DFT results

* W7Sr16SeO40 (Pm): r²SCANh cell volume per atom 13.5 Å³ per atom
* magnesium aluminum phosphide (Mg9Al2P8) (Cc), (111) slab: r²SCAN surface energy σ 0.67 J m-2
* Ga5SbAs4 (I-4): r²SCAN+rVV10 cell volume per atom 23.6 Å³ per atom
* Mg2TaIr2 intermetallic (I4/mmm): r²SCAN cell volume per atom 16.8 Å³ per atom
* strontium cadmium molybdenum oxide (Sr2CdMoO6) (P2_1/c), (010) slab, against: GaAs: HSE06, as a correction to r²SCAN ionization energy (HSE06) 7.13 eV, EA (HSE06) 3.32 eV
* Os3Zr3GeP2 (P-62m): r²SCAN density 11.44 g/cm³, E_compound − E_competing phases -5 meV/atom, atomization energy per atom 6.72 eV atom⁻¹, total DOS at the Fermi energy 0.43 per eV per atom
* iron tungsten nitride (FeWN2) (P6_3/mmc): r²SCAN largest atomic magnetic moment 3.41 Bohr magnetons, μ_0M_s 1.19 T, absolute DOS spin polarization at EF 100 %, energy of the lowest non-ferromagnetic order relative to the ferromagnetic state 18 meV per magnetic atom
* Ti(PO3NH3)(PO4) (P3): HSE06 calculated lowest direct bandgap 4.90 eV